## the gas-phase reaction SiH3(NEt2) + H2O → SiH3(OH) + HNEt2
PBE0-D3(BJ) results
imaginary frequency of the transition state (absolute value): 1125 cm-1
r‡(O···H), breaking: 1.245 Å
r‡(Si···N), breaking: 1.866 Å
interatomic distance between nitrogen and hydrogen in the transition state, for the bond that forms: 1.244 Å
interatomic distance between silicon and oxygen in the transition state, for the bond that forms: 2.101 Å

## gas-phase reaction In(NEt2)3 + NH3 → In(NH2)(NEt2)2 + HNEt2
PBE0-D3(BJ) results
imaginary frequency of the transition state (absolute value): 1297 cm-1
r‡(N···H), breaking: 1.267 Å
r‡(In···N), breaking: 2.236 Å
interatomic distance between nitrogen and hydrogen in the transition state, for the bond that forms: 1.353 Å
interatomic distance between indium and nitrogen in the transition state, for the bond that forms: 2.223 Å

## gas-phase reaction NbCl5 + H2 → NbHCl4 + HCl
PBE0-D3(BJ) results
imaginary frequency of the transition state (absolute value): 290 cm-1
length of the cleaving H-H bond at the saddle point: 1.062 Å
r‡(Nb···Cl), breaking: 2.742 Å
interatomic distance between chlorine and hydrogen in the transition state, for the bond that forms: 1.475 Å
interatomic distance between niobium and hydrogen in the transition state, for the bond that forms: 1.832 Å

## gas-phase reaction SiHMe(OEt)2 + NH3 → SiH(NH2)(OEt)2 + CH4
PBE0-D3(BJ) results
imaginary frequency of the transition state (absolute value): 1411 cm-1
r‡(N···H), breaking: 1.248 Å
r‡(Si···C), breaking: 2.195 Å
interatomic distance between carbon and hydrogen in the transition state, for the bond that forms: 1.443 Å
interatomic distance between silicon and nitrogen in the transition state, for the bond that forms: 1.867 Å

## gas-phase reaction Co(MeCp)(CO)2 + NH3 → Co(NH2)(CO)2 + MeCpH
PBE0-D3(BJ) results
imaginary frequency of the transition state (absolute value): 446 cm-1
r‡(N···H), breaking: 1.603 Å
r‡(Co···C), breaking: 3.168 Å
interatomic distance between carbon and hydrogen in the transition state, for the bond that forms: 1.194 Å
interatomic distance between cobalt and nitrogen in the transition state, for the bond that forms: 1.905 Å

## gas-phase reaction La(iPr-fmd)3 + H2O → La(OH)(iPr-fmd)2 + HiPr-fmd, iPr-fmd: N,N'-diisopropylformamidinato
PBE0-D3(BJ) results
imaginary frequency of the transition state (absolute value): 511 cm-1
r‡(O···H), breaking: 1.149 Å
r‡(La···N), breaking: 3.122 Å
interatomic distance between nitrogen and hydrogen in the transition state, for the bond that forms: 1.343 Å
interatomic distance between lanthanum and oxygen in the transition state, for the bond that forms: 2.457 Å

## gas-phase reaction GeMe3(NHiPr) → GeMe3(NH2) + propene
PBE0-D3(BJ) results
imaginary frequency of the transition state (absolute value): 922 cm-1
r‡(C···H), breaking: 1.734 Å
r‡(N···C), breaking: 1.557 Å
interatomic distance between nitrogen and hydrogen in the transition state, for the bond that forms: 1.132 Å

## gas-phase reaction Si(nPr)Cl3 + HF → Si(nPr)FCl2 + HCl
PBE0-D3(BJ) results
imaginary frequency of the transition state (absolute value): 298 cm-1
r‡(F···H), breaking: 1.048 Å
r‡(Si···Cl), breaking: 2.418 Å
interatomic distance between chlorine and hydrogen in the transition state, for the bond that forms: 1.655 Å
interatomic distance between silicon and fluorine in the transition state, for the bond that forms: 1.918 Å

## the gas-phase reaction HfH4 + H2S → HfH3(SH) + H2
PBE0-D3(BJ) results
imaginary frequency of the transition state (absolute value): 366 cm-1
r‡(S···H), breaking: 1.454 Å
r‡(Hf···H), breaking: 1.892 Å
d(H-H) of the forming bond in the transition state: 1.371 Å
interatomic distance between hafnium and sulfur in the transition state, for the bond that forms: 2.766 Å

## gas-phase reaction Zr(OiPr)4 + H2O → Zr(OH)(OiPr)3 + iPrOH
PBE0-D3(BJ) results
imaginary frequency of the transition state (absolute value): 793 cm-1
r‡(O···H), breaking: 1.213 Å
r‡(Zr···O), breaking: 2.198 Å
interatomic distance between oxygen and hydrogen in the transition state, for the bond that forms: 1.187 Å
interatomic distance between zirconium and oxygen in the transition state, for the bond that forms: 2.222 Å

## the gas-phase reaction Mg(OtBu)2 → Mg(OH)(OtBu) + Me2C=CH2
PBE0-D3(BJ) results
imaginary frequency of the transition state (absolute value): 1646 cm-1
r‡(C···H), breaking: 1.505 Å
r‡(O···C), breaking: 1.735 Å
interatomic distance between oxygen and hydrogen in the transition state, for the bond that forms: 1.149 Å

## gas-phase reaction Sn(NEt2)4 + NH3 → Sn(NH2)(NEt2)3 + HNEt2
PBE0-D3(BJ) results
imaginary frequency of the transition state (absolute value): 1194 cm-1
r‡(N···H), breaking: 1.300 Å
r‡(Sn···N), breaking: 2.236 Å
interatomic distance between nitrogen and hydrogen in the transition state, for the bond that forms: 1.274 Å
interatomic distance between tin and nitrogen in the transition state, for the bond that forms: 2.276 Å

## gas-phase reaction Mg(OEt)2 + NH3 → Mg(NH2)(OEt) + EtOH
PBE0-D3(BJ) results
imaginary frequency of the transition state (absolute value): 284 cm-1
r‡(N···H), breaking: 1.519 Å
r‡(Mg···O), breaking: 1.977 Å
interatomic distance between oxygen and hydrogen in the transition state, for the bond that forms: 1.079 Å
interatomic distance between magnesium and nitrogen in the transition state, for the bond that forms: 2.010 Å

## gas-phase reaction GaH2(iBu) → GaH + isobutane
PBE0-D3(BJ) results
imaginary frequency of the transition state (absolute value): 1172 cm-1
r‡(Ga···H), breaking: 1.527 Å
r‡(Ga···C), breaking: 2.366 Å
interatomic distance between carbon and hydrogen in the transition state, for the bond that forms: 1.812 Å

## gas-phase reaction GeBr4 + NH3 → GeBr3(NH2) + HBr
PBE0-D3(BJ) results
imaginary frequency of the transition state (absolute value): 90 cm-1
r‡(N···H), breaking: 1.106 Å
r‡(Ge···Br), breaking: 3.271 Å
interatomic distance between bromine and hydrogen in the transition state, for the bond that forms: 1.922 Å
interatomic distance between germanium and nitrogen in the transition state, for the bond that forms: 1.934 Å

## gas-phase reaction Sr(dmap)2 + H2O → Sr(OH)(dmap) + Hdmap, dmap: 1-dimethylamino-2-propoxo
PBE0-D3(BJ) results
imaginary frequency of the transition state (absolute value): 529 cm-1
r‡(O···H), breaking: 1.189 Å
r‡(Sr···O), breaking: 2.492 Å
interatomic distance between oxygen and hydrogen in the transition state, for the bond that forms: 1.233 Å
interatomic distance between strontium and oxygen in the transition state, for the bond that forms: 2.437 Å

## the gas-phase reaction ZnCl(NiPr2) → ZnHCl + iPrN=CMe2
PBE0-D3(BJ) results
imaginary frequency of the transition state (absolute value): 778 cm-1
r‡(C···H), breaking: 1.607 Å
r‡(Zn···N), breaking: 1.993 Å
interatomic distance between zinc and hydrogen in the transition state, for the bond that forms: 1.710 Å

## gas-phase reaction Bi(NMe2)3 + NH3 → Bi(NH2)(NMe2)2 + HNMe2
PBE0-D3(BJ) results
imaginary frequency of the transition state (absolute value): 943 cm-1
r‡(N···H), breaking: 1.396 Å
r‡(Bi···N), breaking: 2.320 Å
interatomic distance between nitrogen and hydrogen in the transition state, for the bond that forms: 1.197 Å
interatomic distance between bismuth and nitrogen in the transition state, for the bond that forms: 2.543 Å

## the gas-phase reaction Ti(NMe2)4 + NH3 → Ti(NH2)(NMe2)3 + HNMe2
PBE0-D3(BJ) results
imaginary frequency of the transition state (absolute value): 1207 cm-1
r‡(N···H), breaking: 1.289 Å
r‡(Ti···N), breaking: 2.179 Å
interatomic distance between nitrogen and hydrogen in the transition state, for the bond that forms: 1.279 Å
interatomic distance between titanium and nitrogen in the transition state, for the bond that forms: 2.231 Å

## the gas-phase reaction Lu(NEtMe)3 → LuH(NEtMe)2 + MeN=CHMe
PBE0-D3(BJ) results
imaginary frequency of the transition state (absolute value): 306 cm-1
r‡(C···H), breaking: 2.048 Å
r‡(Lu···N), breaking: 2.304 Å
interatomic distance between lutetium and hydrogen in the transition state, for the bond that forms: 2.038 Å

## the gas-phase reaction Ge(OMe)2 → GeH(OMe) + HCHO
PBE0-D3(BJ) results
imaginary frequency of the transition state (absolute value): 166 cm-1
r‡(C···H), breaking: 2.439 Å
r‡(Ge···O), breaking: 2.301 Å
interatomic distance between germanium and hydrogen in the transition state, for the bond that forms: 1.615 Å

## gas-phase reaction Ti(NEtMe)4 + H2S → Ti(NEtMe)3(SH) + HNEtMe
PBE0-D3(BJ) results
imaginary frequency of the transition state (absolute value): 782 cm-1
r‡(S···H), breaking: 1.589 Å
r‡(Ti···N), breaking: 2.041 Å
interatomic distance between nitrogen and hydrogen in the transition state, for the bond that forms: 1.366 Å
interatomic distance between titanium and sulfur in the transition state, for the bond that forms: 3.882 Å

## gas-phase reaction cyclo[CH(SiH3)CHCHCHCH] → cyclo[C(SiH2)CHCHCHCH] + H2
PBE0-D3(BJ) results
magnitude of the imaginary frequency at the transition state: 1354 cm-1
d(C–H) at the transition state for the bond being cleaved: 1.751 Å
d(Si–H) at the transition state for the bond being cleaved: 1.724 Å
d_TS(H–H) of the forming bond: 0.988 Å

## the gas-phase reaction In(nPr)3 → InH(nPr)2 + propene
PBE0-D3(BJ) results
imaginary frequency of the transition state (absolute value): 835 cm-1
r‡(C···H), breaking: 1.686 Å
r‡(In···C), breaking: 2.383 Å
interatomic distance between indium and hydrogen in the transition state, for the bond that forms: 1.876 Å